DFT results

formula & system & theory & remark & result \\
\hline
amorphous InGaO_x (In/Ga = 2/1) & O atom (bonded to 3 In and 1 Ga; 3.16 Å from the defect) at an O vacancy holding two H (charge +2; as one H on metal and a hydroxyl; the missing O was bonded to 2 In and 1 Ga; nearest metals Ga at 1.9 Å, In at 2.2 Å, In at 2.2 Å, In at 3.4 Å and In at 3.7 Å) & r2SCAN & not checked against measurements; a learned potential made the glass; without the cell's charged background, about 0.2 eV higher per unit of positive charge; with the core hole its sign may differ & initial-state ΔBE(O 1s) vs. the O mean in the defect-free film 0.09 eV; initial-state chemical shift of the O 1s XPS binding energy from the same atom's defect-free value 0.09 eV \\
amorphous In-Ga-Zn oxide (In:Ga:Zn = 2:1:2) & O atom (bonded to 1 Ga and 2 Zn; 3.02 Å from the defect) at an O vacancy (charge 0; the missing O was bonded to 1 In and 3 Zn; nearest metals Zn at 1.5 Å, In at 1.9 Å, Zn at 2.3 Å, Zn at 2.5 Å and Zn at 3.7 Å) & r2SCAN & not checked against measurements; a learned potential made the glass; with the core hole its sign may differ & initial-state ΔBE(O 1s) vs. the O mean in the defect-free film 0.25 eV; initial-state chemical shift of the O 1s XPS binding energy from the same atom's defect-free value -0.12 eV \\
amorphous Ga-Zn oxide (Ga:Zn = 5:1) & O atom (bonded to 1 Ga and 2 Zn; 3.26 Å from the defect) at an O vacancy with one H 2.4 Å away (charge -1; as H on metal; the missing O was bonded to 2 Ga and 1 Zn; the metals nearest to the vacant site are Ga at 1.5 Å, Zn at 1.7 Å, Ga at 2.1 Å, Ga at 2.6 Å and Ga at 2.9 Å) & r2SCAN & not checked against measurements; a learned potential made the glass; metals trap two of the electrons; without the cell's charged background, about 0.2 eV higher per unit of positive charge; with the core hole its sign may differ & initial-state ΔBE(O 1s) vs. the O mean in the defect-free film -0.73 eV; initial-state chemical shift of the O 1s XPS binding energy from the same atom's defect-free value -0.12 eV \\
amorphous InGaO_x (In/Ga = 1/2) & O atom (bonded to 1 In and 3 Ga; 3.99 Å from the defect) at an O vacancy holding one H (charge +1; as H on metal; the missing O was bonded to 1 In and 2 Ga; nearest metals Ga at 1.8 Å, Ga at 1.9 Å, In at 2.1 Å, Ga at 3.0 Å and Ga at 3.3 Å) & r2SCAN & not checked against measurements; a learned potential made the glass; without the cell's charged background, about 0.2 eV higher per unit of positive charge; with the core hole its sign may differ & initial-state ΔBE(O 1s) vs. the O mean in the defect-free film 0.30 eV; initial-state chemical shift of the O 1s XPS binding energy from the same atom's defect-free value 0.00 eV \\
amorphous InZnO_x (In/Zn = 2/1) & O atom (bonded to 2 In and 2 Zn; 2.19 Å from the defect) at interstitial H (charge -1; as a hydroxyl; nearest metals Zn at 2.5 Å, Zn at 2.6 Å, Zn at 2.6 Å, In at 2.7 Å and In at 2.8 Å) & r2SCAN & not checked against measurements; a learned potential made the glass; it may ionize in a larger cell; metals trap two of the electrons, and in HSE06 such forms are almost never as stable as charge +1; without the cell's charged background, about 0.2 eV higher per unit of positive charge; with the core hole its sign may differ & initial-state ΔBE(O 1s) vs. the O mean in the defect-free film 0.40 eV; initial-state chemical shift of the O 1s XPS binding energy from the same atom's defect-free value -0.12 eV \\
a-InGaZnO (In:Ga:Zn = 10:1:1) & O atom (bonded to 2 In and 1 Zn; 2.73 Å from the defect) at an O vacancy holding one H (charge +1; as H on metal; the missing O was bonded to 2 Ga and 1 Zn; nearest metals Ga at 1.8 Å, Zn at 1.9 Å, Ga at 2.8 Å, Ga at 3.2 Å and In at 3.5 Å) & r2SCAN & not checked against measurements; a learned potential made the glass; without the cell's charged background, about 0.2 eV higher per unit of positive charge; with the core hole its sign may differ & initial-state ΔBE(O 1s) vs. the O mean in the defect-free film -0.71 eV; initial-state chemical shift of the O 1s XPS binding energy from the same atom's defect-free value 0.06 eV \\
a-InGaZnO (In:Ga:Zn = 4:1:1) & O atom (bonded to 4 In; 3.83 Å from the defect) at interstitial H (charge -1; as H on metal; nearest metals In at 1.8 Å, Zn at 2.0 Å, In at 2.6 Å, Ga at 3.0 Å and Ga at 3.2 Å) & r2SCAN & not checked against measurements; a learned potential made the glass; usually not the lowest form at this charge; without the cell's charged background, about 0.2 eV higher per unit of positive charge; with the core hole its sign may differ & initial-state ΔBE(O 1s) vs. the O mean in the defect-free film -0.06 eV; initial-state chemical shift of the O 1s XPS binding energy from the same atom's defect-free value 0.10 eV \\
a-InGaZnO (In:Ga:Zn = 3:2:1) & O atom (bonded to 2 In and 2 Ga; 2.00 Å from the defect) at an O vacancy with one H 2.4 Å away (charge -1; as H on metal; the missing O was bonded to 1 In, 1 Ga and 2 Zn; the metals nearest to the vacant site are In at 1.7 Å, In at 1.9 Å, Ga at 2.5 Å, In at 2.5 Å and In at 3.4 Å) & r2SCAN & not checked against measurements; a learned potential made the glass; it may ionize in a larger cell; metals trap two of the electrons, and in HSE06 such forms are almost never as stable as charge +1; without the cell's charged background, about 0.2 eV higher per unit of positive charge; with the core hole its sign may differ & initial-state ΔBE(O 1s) vs. the O mean in the defect-free film 0.40 eV; initial-state chemical shift of the O 1s XPS binding energy from the same atom's defect-free value 0.16 eV \\
amorphous GaZnO_x (Ga/Zn = 2/1) & O atom (of a hydroxyl; neighbours Ga at 1.87 Å (which has 4 O), Zn at 2.06 Å (4 O), Ga at 2.32 Å (6 O); H at 0.979 Å; 0.98 Å from the defect) at an O vacancy holding two H (charge +2; as one H on metal and a hydroxyl; the missing O was bonded to 2 Ga and 1 Zn; nearest metals Ga at 1.7 Å, Zn at 2.0 Å, Ga at 2.5 Å, Zn at 2.9 Å and Ga at 3.1 Å) & r2SCAN & not checked against measurements; a learned potential made the glass; includes a lasting rearrangement of the glass; without the cell's charged background, about 0.2 eV higher per unit of positive charge; with the core hole its sign may differ & initial-state ΔBE(O 1s) vs. the O mean in the defect-free film 1.17 eV; initial-state chemical shift of the O 1s XPS binding energy from the same atom's defect-free value 1.53 eV \\
a-InGaZnO (In:Ga:Zn = 2:1:3) & O atom (neighbours In at 2.05 Å (which has 5 O), Zn at 2.16 Å (5 O), In at 2.28 Å (6 O), In at 2.29 Å (6 O)), quenched structure 6, no defects & r2SCAN & not checked against measurements; a learned potential made the glass & initial-state ΔBE(O 1s) vs. the O mean in the defect-free film -0.33 eV \\
amorphous In-Ga-Zn oxide (In:Ga:Zn = 3:1:1) & O atom (bonded to 2 In and 1 Ga; 2.81 Å from the defect) at an O vacancy with one H 2.8 Å away (charge -1; as H on metal; the missing O was bonded to 3 In; the metals nearest to the vacant site are In at 1.6 Å, In at 1.8 Å, In at 2.3 Å, In at 3.2 Å and Ga at 3.6 Å) & r2SCAN & not checked against measurements; a learned potential made the glass; it may ionize in a larger cell; metals trap two of the electrons, and in HSE06 such forms are almost never as stable as charge +1; without the cell's charged background, about 0.2 eV higher per unit of positive charge; with the core hole its sign may differ & initial-state ΔBE(O 1s) vs. the O mean in the defect-free film 0.18 eV; initial-state chemical shift of the O 1s XPS binding energy from the same atom's defect-free value 0.14 eV \\
amorphous Ga-Zn oxide (Ga:Zn = 1:2) & O atom (bonded to 1 Ga and 2 Zn; 3.75 Å from the defect) at an O vacancy (charge +2; the missing O was bonded to 3 Zn; nearest metals Zn at 2.1 Å, Zn at 2.7 Å, Zn at 2.7 Å, Ga at 3.2 Å and Zn at 3.3 Å) & r2SCAN & not checked against measurements; a learned potential made the glass; includes a lasting rearrangement of the glass; without the cell's charged background, about 0.2 eV higher per unit of positive charge; with the core hole its sign may differ & initial-state ΔBE(O 1s) vs. the O mean in the defect-free film -0.59 eV; initial-state chemical shift of the O 1s XPS binding energy from the same atom's defect-free value -0.51 eV \\
am-In$_2$O$_3$ & O atom (bonded to 3 In; 2.85 Å from the defect) at interstitial H (charge -1; as a hydroxyl; nearest metals In at 2.5 Å, In at 2.6 Å, In at 2.7 Å, In at 2.8 Å and In at 2.9 Å) & r2SCAN & not checked against measurements; a learned potential made the glass; it may ionize in a larger cell; metals trap two of the electrons, and in HSE06 such forms are almost never as stable as charge +1; includes a lasting rearrangement of the glass; without the cell's charged background, about 0.2 eV higher per unit of positive charge; with the core hole its sign may differ & initial-state ΔBE(O 1s) vs. the O mean in the defect-free film -0.57 eV; initial-state chemical shift of the O 1s XPS binding energy from the same atom's defect-free value 0.03 eV \\
amorphous In-Ga-Zn oxide (In:Ga:Zn = 1:4:1) & O atom (bonded to 2 Ga and 1 Zn; 3.00 Å from the defect) (the lower in shift of 2 such) at an O vacancy holding one H (charge +1; as H on metal; the missing O was bonded to 1 In, 2 Ga and 1 Zn; nearest metals Ga at 1.8 Å, In at 2.3 Å, Ga at 2.8 Å, Zn at 2.9 Å and Zn at 3.2 Å) & r2SCAN & not checked against measurements; a learned potential made the glass; without the cell's charged background, about 0.2 eV higher per unit of positive charge; with the core hole its sign may differ & initial-state ΔBE(O 1s) vs. the O mean in the defect-free film -0.18 eV; initial-state chemical shift of the O 1s XPS binding energy from the same atom's defect-free value 0.22 eV \\
amorphous InZnO_x (In/Zn = 5/1) & O atom (bonded to 1 In and 3 Zn; 2.51 Å from the defect) at an O vacancy holding two H (charge 0; as two H on metals; the missing O was bonded to 2 In and 1 Zn; nearest metals Zn at 2.0 Å, In at 2.2 Å, In at 2.5 Å, Zn at 2.7 Å and In at 3.5 Å) & r2SCAN & not checked against measurements; a learned potential made the glass; includes a lasting rearrangement of the glass; with the core hole its sign may differ & initial-state ΔBE(O 1s) vs. the O mean in the defect-free film 0.26 eV; initial-state chemical shift of the O 1s XPS binding energy from the same atom's defect-free value 0.02 eV \\
amorphous GaZnO_x (Ga/Zn = 1/1) & O atom (bonded to 1 Ga and 2 Zn; 2.61 Å from the defect) at an O vacancy with one H 2.8 Å away (charge -1; as H on metal; the missing O was bonded to 2 Ga and 1 Zn; the metals nearest to the vacant site are Ga at 1.5 Å, Zn at 1.9 Å, Ga at 2.1 Å, Zn at 3.3 Å and Ga at 3.4 Å) & r2SCAN & not checked against measurements; a learned potential made the glass; metals trap two of the electrons; without the cell's charged background, about 0.2 eV higher per unit of positive charge; with the core hole its sign may differ & initial-state ΔBE(O 1s) vs. the O mean in the defect-free film -0.26 eV; initial-state chemical shift of the O 1s XPS binding energy from the same atom's defect-free value 0.02 eV \\
amorphous In-Zn oxide (In:Zn = 1:2) & O atom (bonded to 1 In and 3 Zn; 3.05 Å from the defect) at two interstitial H from a split H2 (charge 0; as one H on metal and a hydroxyl; the metals nearest to either H are Zn at 1.6 Å, Zn at 2.4 Å, Zn at 2.4 Å, Zn at 2.5 Å and In at 2.6 Å) & r2SCAN & not checked against measurements; a learned potential made the glass; with the core hole its sign may differ & initial-state ΔBE(O 1s) vs. the O mean in the defect-free film -0.09 eV; initial-state chemical shift of the O 1s XPS binding energy from the same atom's defect-free value -0.14 eV \\
amorphous GaZnO_x (Ga/Zn = 1/5) & O atom (bonded to 2 Ga and 1 Zn; to 2 Ga and 2 Zn without the defect; 2.92 Å from the defect) at an O vacancy holding one H (charge +1; as H on metal; the missing O was bonded to 2 Ga and 1 Zn; nearest metals Ga at 1.7 Å, Zn at 2.0 Å, Ga at 2.9 Å, Zn at 3.1 Å and Ga at 3.4 Å) & r2SCAN & not checked against measurements; a learned potential made the glass; without the cell's charged background, about 0.2 eV higher per unit of positive charge; with the core hole its sign may differ & initial-state ΔBE(O 1s) vs. the O mean in the defect-free film 0.55 eV; initial-state chemical shift of the O 1s XPS binding energy from the same atom's defect-free value 0.09 eV \\
am-InGaZnO$_4$ & O atom (neighbours Ga at 1.86 Å (which has 5 O), Ga at 2.01 Å (5 O), In at 2.11 Å (5 O); H at 2.21 Å; 2.21 Å from the defect) at an O vacancy with one H 2.6 Å away (charge -1; as H on metal; the missing O was bonded to 1 In, 1 Ga and 1 Zn; the metals nearest to the vacant site are In at 1.5 Å, Ga at 1.6 Å, Ga at 2.6 Å, Ga at 3.5 Å and Ga at 3.6 Å) & r2SCAN & not checked against measurements; a learned potential made the glass; the structure isn't a minimum in HSE06; metals trap two of the electrons, and in HSE06 such forms are almost never as stable as charge +1; without the cell's charged background, about 0.2 eV higher per unit of positive charge; with the core hole its sign may differ & initial-state ΔBE(O 1s) vs. the O mean in the defect-free film -0.88 eV; initial-state chemical shift of the O 1s XPS binding energy from the same atom's defect-free value -0.88 eV \\
a-InGaZnO (In:Ga:Zn = 2:3:1) & O atom (bonded to 2 In and 2 Ga; 2.83 Å from the defect) at an O vacancy holding one H (charge +1; as H on metal; the missing O was bonded to 1 In and 2 Ga; nearest metals Ga at 1.8 Å, In at 2.2 Å, Ga at 2.5 Å, Ga at 3.4 Å and Ga at 3.8 Å) & r2SCAN & not checked against measurements; a learned potential made the glass; without the cell's charged background, about 0.2 eV higher per unit of positive charge; with the core hole its sign may differ & initial-state ΔBE(O 1s) vs. the O mean in the defect-free film -0.12 eV; initial-state chemical shift of the O 1s XPS binding energy from the same atom's defect-free value 0.02 eV \\
a-InGaZnO (In:Ga:Zn = 1:2:1) & O atom (bonded to 2 In and 1 Ga; 3.72 Å from the defect) at interstitial H (charge -1; as a hydroxyl; nearest metals Ga at 2.2 Å, Zn at 2.4 Å, Zn at 2.5 Å, Ga at 2.5 Å and Zn at 2.6 Å) & r2SCAN & not checked against measurements; a learned potential made the glass; metals trap two of the electrons, and in HSE06 such forms are almost never as stable as charge +1; includes a lasting rearrangement of the glass; without the cell's charged background, about 0.2 eV higher per unit of positive charge; with the core hole its sign may differ & initial-state ΔBE(O 1s) vs. the O mean in the defect-free film -0.78 eV; initial-state chemical shift of the O 1s XPS binding energy from the same atom's defect-free value -0.30 eV \\
amorphous In-Ga-Zn oxide (In:Ga:Zn = 1:1:4) & O atom (bonded to 1 In, 1 Ga and 1 Zn; to 1 In, 1 Ga and 2 Zn without the defect; 3.85 Å from the defect) at interstitial H (charge +1; as a hydroxyl; nearest metals Zn at 2.4 Å, Ga at 2.4 Å, Zn at 2.6 Å, In at 2.7 Å and Ga at 2.8 Å) & r2SCAN & not checked against measurements; a learned potential made the glass; includes a lasting rearrangement of the glass; without the cell's charged background, about 0.2 eV higher per unit of positive charge; with the core hole its sign may differ & initial-state ΔBE(O 1s) vs. the O mean in the defect-free film -0.20 eV; initial-state chemical shift of the O 1s XPS binding energy from the same atom's defect-free value -0.28 eV \\
amorphous InZnO_x (In/Zn = 1/3) & O atom (bonded to 4 Zn; 3.80 Å from the defect) at interstitial H (charge -1; as a hydroxyl; nearest metals In at 2.6 Å, Zn at 2.7 Å, In at 2.7 Å, Zn at 2.9 Å and Zn at 2.9 Å) & r2SCAN & not checked against measurements; a learned potential made the glass; it may ionize in a larger cell; metals trap two of the electrons, and in HSE06 such forms are almost never as stable as charge +1; includes a lasting rearrangement of the glass; without the cell's charged background, about 0.2 eV higher per unit of positive charge; with the core hole its sign may differ & initial-state ΔBE(O 1s) vs. the O mean in the defect-free film -0.12 eV; initial-state chemical shift of the O 1s XPS binding energy from the same atom's defect-free value 0.03 eV \\
am-Ga$_2$O$_3$ & O atom (bonded to 3 Ga; 3.63 Å from the defect) at interstitial H (charge +1; as a hydroxyl; nearest metals Ga at 2.4 Å, Ga at 2.4 Å, Ga at 2.6 Å, Ga at 2.7 Å and Ga at 3.4 Å) & r2SCAN & not checked against measurements; a learned potential made the glass; without the cell's charged background, about 0.2 eV higher per unit of positive charge; with the core hole its sign may differ & initial-state ΔBE(O 1s) vs. the O mean in the defect-free film 0.73 eV; initial-state chemical shift of the O 1s XPS binding energy from the same atom's defect-free value 0.18 eV \\
amorphous In-Ga-Zn oxide (In:Ga:Zn = 1:1:2) & O atom (bonded to 1 In and 2 Ga; 3.39 Å from the defect) at interstitial H (charge +1; as a hydroxyl; nearest metals Ga at 2.5 Å, In at 2.6 Å, In at 2.7 Å, Ga at 2.9 Å and Zn at 3.0 Å) & r2SCAN & not checked against measurements; a learned potential made the glass; without the cell's charged background, about 0.2 eV higher per unit of positive charge; with the core hole its sign may differ & initial-state ΔBE(O 1s) vs. the O mean in the defect-free film 0.80 eV; initial-state chemical shift of the O 1s XPS binding energy from the same atom's defect-free value 0.02 eV \\
amorphous In-Ga oxide (In:Ga = 3:1) & O atom (bonded to 3 In and 1 Ga; 2.92 Å from the defect) at an O vacancy (charge +2; the missing O was bonded to 3 In and 1 Ga; nearest metals In at 2.1 Å, Ga at 2.4 Å, In at 2.5 Å, In at 2.7 Å and Ga at 3.3 Å) & r2SCAN & not checked against measurements; a learned potential made the glass; without the cell's charged background, about 0.2 eV higher per unit of positive charge; with the core hole its sign may differ & initial-state ΔBE(O 1s) vs. the O mean in the defect-free film 0.25 eV; initial-state chemical shift of the O 1s XPS binding energy from the same atom's defect-free value 0.20 eV \\
a-InGaZnO (In:Ga:Zn = 3:1:2) & O atom (bonded to 3 In and 1 Zn; 2.88 Å from the defect) at an O vacancy holding two H (charge +2; as one H on metal and a hydroxyl; the missing O was bonded to 4 In; nearest metals In at 2.1 Å, In at 2.3 Å, In at 2.3 Å, In at 2.6 Å and Ga at 3.5 Å) & r2SCAN & not checked against measurements; a learned potential made the glass; without the cell's charged background, about 0.2 eV higher per unit of positive charge; with the core hole its sign may differ & initial-state ΔBE(O 1s) vs. the O mean in the defect-free film 0.09 eV; initial-state chemical shift of the O 1s XPS binding energy from the same atom's defect-free value 0.19 eV \\
amorphous InZnO_x (In/Zn = 1/1) & O atom (bonded to 3 In and 1 Zn; to 3 In without the defect; 3.56 Å from the defect) at an O vacancy (charge +2; the missing O was bonded to 4 In; nearest metals In at 1.7 Å, In at 2.5 Å, In at 2.7 Å, In at 2.7 Å and Zn at 3.5 Å) & r2SCAN & not checked against measurements; a learned potential made the glass; the structure isn't a minimum in HSE06; without the cell's charged background, about 0.2 eV higher per unit of positive charge; with the core hole its sign may differ & initial-state ΔBE(O 1s) vs. the O mean in the defect-free film 0.25 eV; initial-state chemical shift of the O 1s XPS binding energy from the same atom's defect-free value 0.32 eV \\
amorphous InGaO_x (In/Ga = 1/5) & O atom (bonded to 3 Ga; to 2 Ga without the defect; 3.54 Å from the defect) at interstitial H (charge -1; as a hydroxyl; nearest metals Ga at 2.5 Å, Ga at 2.6 Å, Ga at 2.8 Å, Ga at 3.0 Å and Ga at 3.2 Å) & r2SCAN & not checked against measurements; a learned potential made the glass; metals trap two of the electrons, and in HSE06 such forms are almost never as stable as charge +1; includes a lasting rearrangement of the glass; without the cell's charged background, about 0.2 eV higher per unit of positive charge; with the core hole its sign may differ & initial-state ΔBE(O 1s) vs. the O mean in the defect-free film -0.55 eV; initial-state chemical shift of the O 1s XPS binding energy from the same atom's defect-free value 0.75 eV \\
amorphous InZnO_x (In/Zn = 1/5) & O atom (bonded to 1 In and 3 Zn; 2.81 Å from the defect) at interstitial H (charge -1; as H on metal; nearest metals Zn at 1.6 Å, Zn at 1.8 Å, Zn at 2.2 Å, Zn at 3.3 Å and Zn at 3.3 Å) & r2SCAN & not checked against measurements; a learned potential made the glass; usually not the lowest form at this charge; includes a lasting rearrangement of the glass; without the cell's charged background, about 0.2 eV higher per unit of positive charge; with the core hole its sign may differ & initial-state ΔBE(O 1s) vs. the O mean in the defect-free film -0.25 eV; initial-state chemical shift of the O 1s XPS binding energy from the same atom's defect-free value -0.27 eV \\